a free-standing (100) film of 6 cation layers cut from polar orthorhombic (Pca21) HfO2, polar axis c, with 2 × (O replaced by NH) on each face per 25 Å² cell by PBEsol on r²SCAN+rVV10 geometries (remark: not checked against measurements; the bare film is only metastable) -> energy change from the bare film (per O replaced by NH, taking up NH3 and giving off H2O, negative if favorable) 0.953 eV